Task: estimate the AM05 result for BIn2P3 (I-4m2) (-3.6% biaxial strain in the (001) plane).
Answer: V/N 19 A^3/atom

Q: What does WC give for W3Si4 (I4/mmm)?
A: The electronic density of states near the Fermi level (within about 0.2 eV) is 0.167 states/eV per atom.

Q: What does MACE-MPA-0 (machine-learned potential) give for Mg4OTe3 (R3m)?
A: The V/N is 29 A^3/atom.

Q: What does r²SCAN give for Ag2SrZn2Zr (P-3m1)?
A: The electrical resistivity at 300 K is 36 μΩ·cm.

Task: estimate the HLE16 result for BePbN2 (I-42d).
Answer: conduction-band effective mass 0.15 m₀

Task: estimate the LDA result for VRuCo2 (P4/mmm) (remark: without LO-TO splitting).
Answer: top zone-centre optical mode 250 cm-1

Task: estimate the PBEsol result for BaCaHg2Al2 (P-3m1).
Answer: theoretical VBM–CBM gap 0.0 eV

Task: estimate the AM05 result for AuSbSn (F-43m) (remark: doubtful).
Answer: electronic density of states near the Fermi level (within about 0.4 eV) 0.330 states/eV per atom

Q: What does PBEsol give for AuInNi2Sn2 (P-4m2) (on the lattice of Cu2InAuSn2)?
A: The lowest Γ-point phonon frequency excluding acoustic modes (imaginary reported as negative) is 63.70 cm-1.

Task: estimate the PBEsol result for ClCsO6Ti (P312).
Answer: elastic stiffness coefficient c33 69.03 GPa, elastic stiffness coefficient c44 13.18 GPa, polycrystalline Poisson's ratio ν (Hill average) 0.328, longitudinal acoustic velocity (polycrystalline average) 4.988 km s⁻¹, transverse wave speed cT in a polycrystalline solid 2.523 km s⁻¹ and θD from elastic constants 339.7 K

Task: estimate the HSE06 result for Li2ZnGeTe2Se2 (P1).
Answer: theoretical direct gap Eg,dir 2.370 eV

Task: estimate the TASK result for Al2NP (Pmn21).
Answer: conduction-band effective mass 0.39 m₀